Calculated properties

formula	space group	case	measured	functional	remark	result
ScIr2Ga	Fm-3m	+2% biaxial strain in the (110) plane	-	hybrid DFT (HSE06)	-	lowest optical phonon at the zone centre (negative if imaginary) 149.8 cm⁻¹
tetragonal LaGd2In3	P4/mmm, tetragonal	-	-	DFT (r2SCAN)	-	volume 28 Å³/atom
orthorhombic BaPtGaSn2	Imm2, orthorhombic	-	-	MACE-MPA-0 (machine-learned potential)	without LO-TO splitting	highest zone-center phonon frequency 161 cm-1
Y3PdCd2	P4/mmm	-	-	DFT (PBEsol)	-	elastic constant C33 87.84 GPa; elastic constant C44 36.32 GPa; Poisson's ratio (Hill average) 0.334; longitudinal speed of sound in a polycrystal 3.945 km/s; transverse speed of sound in a polycrystal 1.968 km/s; elastic Debye temperature 229.3 K
orthorhombic GeSi7	Pmm2, orthorhombic	uniaxially strained by +1% along [001]	-	GFN1-xTB (tight binding)	-	computed smallest direct gap 0.533 eV
orthorhombic Al2NP	Pmn21, orthorhombic	-	-	DFT (PBEsol)	without LO-TO splitting	highest zone-center phonon frequency 620 cm-1
trigonal GeGaSbSe	P3m1, trigonal	-	-	r2SCAN+D3(BJ)	without LO-TO splitting	highest zone-center phonon frequency 297 cm-1
orthorhombic BeMg4Se3Te2	Imm2, orthorhombic	-	-	hybrid DFT (HSE06)	doubtful	hole mass (harmonic mean over directions) 0.760 m_e
orthorhombic BaCaBi2O4I2	Amm2, orthorhombic	+3% equibiaxial strain in (001)	-	DFT (r2SCAN)	-	longest distance from Bi to its first shell of neighbours 2.265 Å; strain normal to the (001) plane -2.934 %
4H-Ge	P63/mmc, hexagonal	+1.2% equibiaxial strain in (11-20)	-	DFT (r2SCAN)	-	energy relative to the unstrained cell 3.459 meV/atom; mean in-plane stress, positive in tension 1.983 GPa
rhombohedral In2Ga2AlP5	R3m, rhombohedral	-	-	AM05	-	hole mass (harmonic mean over directions) 0.218 m_e
orthorhombic TiWGe4	F222, orthorhombic	-	-	hybrid DFT (HSE06)	-	formation energy -0.1 eV/atom
rock-salt MgSe	Fm-3m	-2% uniaxial strain along [111]	unstrained MgSe (zinc blende, F-43m): band gap = 4.05 eV (300 K)	hybrid DFT (HSE06)	-	computed smallest direct gap 3.510 eV; energy relative to the unstrained cell 2.970 meV/atom; uniaxial stress, positive in tension -2.288 GPa
tetragonal Hf3RuIn2	P4/mmm, tetragonal	-	-	PET-OMAD-S (machine-learned potential)	without LO-TO splitting	highest zone-center phonon frequency 156 cm-1
triclinic K4NiP2S8	P-1, triclinic	-	-	DFT (r2SCAN)	without LO-TO splitting	highest zone-center phonon frequency 593 cm-1
Zn2SnSiAs2P2	P1	-	-	hybrid DFT (HSE06)	-	volume 22 Å³/atom
tetragonal Nb5Ru	P4/mmm, tetragonal	uniaxially strained by +0.8% along [100]	-	mBEEF	-	volume 17 Å³/atom
tetragonal TiAu2Zn	P4/mmm, tetragonal	-	-	MACE-MPA-0 (machine-learned potential)	-	elastic constant C44 67.92 GPa; Poisson's ratio (Hill average) 0.355
monoclinic Au2Te2Se	C2/m, monoclinic	-	-	DFT (r2SCAN)	-	computed band gap 0.0 eV
triclinic In4AlGaP4Sb2	P1, triclinic	-	-	hybrid DFT (HSE06)	without LO-TO splitting	highest zone-center phonon frequency 415 cm-1
cubic Hf4O	Pm-3m, cubic	-	-	MS-PBEl	-	formation energy -1.0 eV/atom
trigonal AuAs	P-3m1, trigonal	-	-	PET-OMat-S (machine-learned potential)	-	formation energy 0.0 eV/atom
NaLi3Be2S4	Cm	-	-	optB88-vdW	doubtful: it includes the strain energy of another functional's geometry	formation energy -1.3 eV/atom
tetragonal Ca4La4IrRu	I4/mmm, tetragonal	+1% equibiaxial strain in (001)	-	hybrid DFT (HSE06)	-	density of states within about 0.2 eV of the Fermi level 0.618 states/eV per atom; energy relative to the unstrained cell 1.843 meV/atom; mean in-plane stress, positive in tension 0.823 GPa
monoclinic Ba2BiNbO6	C2/m, monoclinic	uniaxially strained by +0.8% along [001]	-	DFT (r2SCAN)	-	energy relative to the unstrained cell 0.522 meV/atom; uniaxial stress, positive in tension 1.331 GPa
Ba2P	I4/mmm	on the lattice of Ba2As	-	DFT (PBEsol)	-	mean distance to the nearest neighbour 3.302 Å; mean distance from the P site to its 9 nearest neighbours 3.467 Å
orthorhombic Sc6Ni2PdZn3	Cmmm, orthorhombic	-	-	BEEF-vdW	-	density of states within about 0.4 eV of the Fermi level 0.776 states/eV per atom; energy of mixing from Sc2PdZn and Sc2NiZn in the P4/mmm structure 7.560 meV/atom
orthorhombic Ga2Al3P3As2	Imm2, orthorhombic	P = 3 GPa	-	DFT (PBEsol)	-	computed band gap 1.3 eV
orthorhombic CsRbTe2	Pmc21, orthorhombic	-	-	DFT (r2SCAN)	-	lowest optical phonon at the zone centre (negative if imaginary) 25.99 cm⁻¹; mean electronic relative permittivity 4.935; long-wavelength refractive index (mean over directions) 2.221
rhombohedral MgCdZn5O7	R3m, rhombohedral	-	-	DFT (PBEsol)	-	formation energy -1.5 eV/atom
cubic Fe3GaN	Pm-3m, cubic	-	-	DFT (r2SCAN)	-	Poisson's ratio (Hill average) 0.264; longitudinal speed of sound in a polycrystal 7.635 km/s; transverse speed of sound in a polycrystal 4.326 km/s; elastic Debye temperature 662.8 K
K4PdPtS4	Cm	-	-	hybrid DFT (HSE06)	-	mean electron effective mass 0.85 m_e